First-principles data

Q: What does HSE06 hybrid DFT give for orthorhombic InO (#71)?
A: The calculated band gap Eg is 1.62 eV.

Task: estimate the HSE06 hybrid DFT result for monoclinic PbSn2ZnTe4 (#12).
Answer: calculated band gap Eg 0.00 eV

Task: estimate the LAK result for trigonal Fe2Zn2Ge (#164).
Answer: calculated band gap Eg 0.00 eV

Q: What does HSE06 hybrid DFT give for ZrAl2 (P6/mmm) (-4.5% uniaxial strain along [1-100], other dimensions held)?
A: The calculated band gap Eg is 0.00 eV.
In the lab, unstrained ZrAl2 (P63/mmc) shows a band gap of 0 eV (a metal, no gap).

Q: What does HSEsol give for trigonal In3NPAs (#156) (at 1 GPa)?
A: The calculated band gap Eg is 0.00 eV.

Task: estimate the HSE06 hybrid DFT result for orthorhombic Sc4Ga3N7 (#71) (on the lattice of Sc4In3N7).
Answer: calculated band gap Eg 2.27 eV

Q: What does vdW-DF-cx give for monoclinic Cs2SrPb2Se4 (#12) (-0.5% biaxial strain in the (001) plane)?
A: The calculated band gap Eg is 1.12 eV.

Q: What does DFT (PBEsol) give for cubic ordered CsK0.25Rb0.75Te (#215)?
A: The calculated band gap Eg is 1.84 eV.

Q: What does r²SCANh give for hexagonal RbNaS (#187)?
A: The calculated band gap Eg is 2.92 eV.

Task: estimate the HSE06 hybrid DFT result for ZnHfN2 (P3m1) (at 5 GPa).
Answer: calculated band gap Eg 3.41 eV

Task: estimate the r2SCAN meta-GGA result for cubic Li2PtH6 (#225) (+1.2% biaxial strain in the (001) plane).
Answer: calculated band gap Eg 3.32 eV

Q: What does DFT (PBEsol) give for tetragonal ordered Zn2Se0.5S0.5Po (#82)?
A: The calculated band gap Eg is 0.39 eV.

Q: What does r2SCAN meta-GGA give for BaCaCO3F2 (P63/mmc)?
A: The calculated band gap Eg is 5.68 eV.

Q: What does PBEsol+D3(BJ) give for cubic BaRaCaSeO6 (#216)?
A: The calculated band gap Eg is 2.45 eV.

Q: What does DSH give for wurtzite SiC (+3.6% shear strain between [11-20] and [1-100])?
A: The calculated band gap Eg is 3.25 eV.
In experiments on unstrained SiC (2H, P63mc), the band gap is 3.2 eV.

Q: What does DD-RSH-CAM give for half-Heusler TaPtGa (+2% uniaxial strain along [110], other dimensions held)?
A: The calculated band gap Eg is 1.04 eV.

Q: What does HSE06+D3(BJ) give for CdI2-type HfSe2 (-2.4% biaxial strain in the (0001) plane)?
A: The calculated band gap Eg is 0.75 eV.
When HfSe2 (P-3m1) is measured, the band gap is 1.13 eV (n-type).

Task: estimate the HSE06 hybrid DFT result for PbO (Pnma).
Answer: calculated band gap Eg 2.54 eV
Measurements on PbO (phase not stated) find a band gap of 1.9 eV (298 K).

Task: estimate the optB88-vdW result for cubic RuIr7 (#225).
Answer: calculated band gap Eg 0.00 eV

Q: What does HSEsol give for triclinic Li2ZnSnS3Se (#1)?
A: The calculated band gap Eg is 3.10 eV.

Q: What does MS-B86bl give for Hf3C2N (P-3m1) (+3.6% shear strain between [0001] and [1-100])?
A: The calculated band gap Eg is 0.00 eV.

Q: What does HSE06 hybrid DFT give for tetragonal Na2BaP2 (#139)?
A: The calculated band gap Eg is 0.69 eV.

Q: What does GW (G₀W₀@PBE) give for cubic PtSi (#221) (on the lattice of RuSi)?
A: The calculated band gap Eg is 0.00 eV.
In experiments on unstrained PtSi (phase not stated), the band gap is 0 eV (metallic, no gap).

Q: What does HSE06 hybrid DFT give for tetragonal ordered Cd0.25Hg0.75Te (#121) (+4.5% shear strain between [001] and [110])?
A: The calculated band gap Eg is 0.22 eV.